DFT results

monoclinic Cs₂PbTeSe (space group P2₁/m) | r²SCAN+rVV10 shifted to the HSE06 gap | theoretical absorption onset energy minus bandgap 0.28 eV | photon energy at which the direct absorption coefficient reaches 10 μm⁻¹ 2.50 eV | direct-transition absorption coefficient α(589 nm) 7.0 per μm | η_max of an ideal 0.5 μm thick solar cell (direct transitions only) 20.1 %
tetragonal LaCu₂GeP (space group P4/nmm) | r2SCAN (remark: metallic, and in good metals electrons carry most of the heat) | ratio of bulk to shear moduli (K/G) 1.90 | vl 5.10 km/s | vt 2.84 km/s | average sound velocity 3.16 km/s | Debye temperature (ΘD) 364 K | theoretical minimum κL 0.90 W/(m K)
orthorhombic La₂Pd₂Si (space group Immm) | r2SCAN (remark: metallic, and in good metals electrons carry most of the heat) | electronic thermal conductivity LσT at 300 K (Wiedemann–Franz) 15 W/(m K) | ratio of bulk to shear moduli (K/G) 3.35 | vl 4.10 km/s | vt 1.89 km/s | average sound velocity 2.13 km/s | Debye temperature (ΘD) 225 K | theoretical minimum κL 0.55 W/(m K)
monoclinic NaCrZr₂F₁₁ (space group C2/m) | r²SCAN+U | electron effective mass at 11° from the normal to the ab plane 23 m_e | effective electron mass at 11° to the a direction 27 m_e